Mg₂Sb₂Yb (#164), (112̄1) surface plane, terminated by Mg over Sb
functional: r2SCAN+rVV10
surface energy per unit area: 1.03 J/m²